Calculated properties

At the DFT (PBEsol) level, Ge diffusion along the coincidence interface of Cu(111) with Si-terminated 3C-SiC(111) (matched at 13:9 surface cells, rotated by 13.9°, SiC strained by -1.4% and -1.4%) (remark: the same calculation in r2SCAN missed its lab check; an idealized interface) shows a Ge_Cu–V_Cu pair migration barrier along [-101] of 0.93 eV and a Ge_Cu–V_Cu pair migration barrier along [1-21] of 0.93 eV.